Calculated properties

At the r2SCAN level, BaSrV2O6 (space group P63/mmc) shows a maximum spin magnetic moment on a single atom of 0.720 μB.